First-principles data

At the HISS level, interstitially incorporated C close to where the SiO2 film meets the 4H-SiC(11-20) substrate (depth 0.7 Å on the 4H-SiC side of interface 2, 1-C/3-Si bonded at q = +2, 1-C/3-Si bonded at q = -2) (remark: one site in one model; not converged with the cell's size; its depth differs with its charge; the same calculation in HSE06 missed its lab check) shows a transition level above valence band of 4H-SiC (+2/+1) of 0.35 eV.